Simulation summary

We ran hybrid DFT (HSE06) on the (100) surface of TiTl2O3 [Pnma, No. 62] (6.3 Å film) and found that its electron affinity (EA) is 2.12 eV.